Computed values

formula & case & method & remark & average F-Al back-bond ICOHP before surface modification (bonds that stay intact, surface F that receives 1 added H) [eV] & bond-averaged ICOHP for intact back bonds from surface F with 1 added H to neighboring Al, after modification [eV] \\
\hline
rearranged form of fluorinated α-Al2O3(1-102), with terminal F and bridging F, after adsorbing 3.3 HF per nm² & periodic surface cell, 1.22 nm² in area & r2SCAN+rVV10 & a rebuilt layer, which a real surface needn't reach; from a provisional projection & -4.70 & -5.69 \\